{"formula": "ZrNbMo2N4", "sg": "P2/m, No. 10", "case": "-1.5% biaxial strain in the (001) plane", "xc": "DFT-PBEsol", "longest N–X distance (X = first-shell neighbor) [Å]": 2.251, "strain along the (001) plane normal [%]": 0.708}